Calculated properties

An Al atom (bonded to 3 N at 1.87 to 1.91 Å; 1.9 Å from the defect's centre; 1.0 Å into the Al0.25Ga0.75N from the interface at the N face (000-1) of GaN) at an N vacancy (charge 0; spin moment 1 μB; 1.6 Å into the Al0.25Ga0.75N from the interface at the N face (000-1) of GaN) in a stack of coherently strained Al₀.₂₅Ga₀.₇₅N on GaN(0001) was studied in PBEsol ΔSCF on HSE06 geometries (remark: atoms' shifts narrowly missed their lab check; one small model of the interface; the alloy is an ordered stand-in; the frozen core made Al's shifts 12% off in test molecules), where its initial-state part of the Al 2p shift (relative to the same atom without the defect) equals 0.65 eV.